Task: estimate the r²SCAN result for HgAg2SiSTe3 (#8).
Answer: calculated smallest direct gap 0.632 eV

Q: What does PET-MAD-S 1.6 (machine-learned potential) give for Sn2Mo15Se19 (#167) (ε_biax = -2% in the (0001) plane)?
A: The energy relative to the unstrained cell is 2.780 meV/atom and the mean in-plane stress, positive in tension is -0.994 GPa.

Q: What does GGA-PBEsol give for Pt4Co (#139)?
A: The lowest optical phonon at the zone centre (negative if imaginary) is 70.40 cm⁻¹.

Q: What does GGA-PBEsol give for PdPt2Si2 (#127)?
A: The calculated band gap is 0.00 eV.

Q: What does r²SCAN give for Al8Co2Ni2W3Ru (#69)?
A: The volume is 13.1 Å³/atom.

Task: estimate the GGA-PBEsol result for ordered Pt3In0.5Al0.25Ga0.25 (#139).
Answer: density of states within about 0.4 eV of the Fermi level 0.626 states/eV per atom

Q: What does r²SCAN give for MgTi2Ga (I-4m2)?
A: The density of states within about 0.2 eV of the Fermi level is 1.172 states/eV per atom and the mean Fermi velocity is 1.825 10⁵ m/s.

Q: What does PET-MAD-S 1.6 (machine-learned potential) give for Tl4CdP4Se (#160)?
A: The formation energy is -0.03 eV/atom.